With PBE, we obtain for rhombohedral PbSi4C5 [#160] (uniaxial [0001] strain of -0.5%) a total energy per atom referenced to zero strain of 0.410 meV/atom and a stress along the uniaxial loading direction (positive for tension) of -2.131 GPa.
With SevenNet-l3i5+D3(BJ) (machine-learned potential), we obtain for MgCd3S2Se2 [Cm] (-1% biaxial strain in the (001) plane) a total energy per atom referenced to zero strain of 0.817 meV/atom and a mean in-plane normal stress in the tension-positive convention of -0.501 GPa.
With PET-MAD-S 1.6 (machine-learned potential), we obtain for Ti2VMoN4 [Cm] (+3.6% biaxial strain in the (010) plane, other dimensions held) a total energy per atom referenced to zero strain of 40.83 meV/atom and a mean in-plane normal stress in the tension-positive convention of 17.21 GPa.
Calculations on Zr3N2 [R-3c] (-0.5% biaxial strain in the (10-10) plane) with SevenNet-l3i5 (machine-learned potential) yield a total energy per atom referenced to zero strain of 0.661 meV/atom and a mean in-plane normal stress in the tension-positive convention of -1.438 GPa.
Calculations on trigonal Mg5ZnO6 [#157] (shear strain of +0.75% between the [11-20] and [0001] directions) with rigid-ion Morse (force field) yield a total energy per atom referenced to zero strain of 0.085 meV/atom and a shearing stress of 0.305 GPa.
With Stillinger-Weber (force field), we obtain for trigonal CdZnSeTe [#156] (+0.75% (11-20) biaxial strain) a total energy per atom referenced to zero strain of 0.954 meV/atom and a mean in-plane normal stress in the tension-positive convention of 0.734 GPa.
Calculations on ScInN2 [R-3m] (+1.5% biaxial strain in the (0001) plane) with WC yield a total energy per atom referenced to zero strain of 7.056 meV/atom and a mean in-plane normal stress in the tension-positive convention of 6.291 GPa.
Calculations on trigonal Ge2Y2Te5 [#164] (-0.75% (0001) biaxial strain) with rVV10 yield a total energy per atom referenced to zero strain of 0.827 meV/atom and a mean in-plane normal stress in the tension-positive convention of -0.555 GPa.
With MACE-MPA-0 (machine-learned potential), we obtain for monoclinic NaTiSi2O6 [#15] (uniaxial [100] strain of -1.5%) a total energy per atom referenced to zero strain of 1.224 meV/atom and a stress along the uniaxial loading direction (positive for tension) of -2.265 GPa.
Calculations on MgSiO3 ilmenite (uniaxial [0001] strain of +1%) with rigid-ion Morse (force field) yield a total energy per atom referenced to zero strain of 0.938 meV/atom and a stress along the uniaxial loading direction (positive for tension) of 3.239 GPa.
With LDA, we obtain for Ge2SeTe [Cm] (+2% biaxial strain in the (010) plane) a total energy per atom referenced to zero strain of 5.318 meV/atom and a mean in-plane normal stress in the tension-positive convention of 1.919 GPa.
Calculations on trigonal Ga2AlPAs2 [#156] (-0.5% (0001) biaxial strain) with GFN1-xTB (tight binding) yield a total energy per atom referenced to zero strain of 0.389 meV/atom and a mean in-plane normal stress in the tension-positive convention of -0.603 GPa.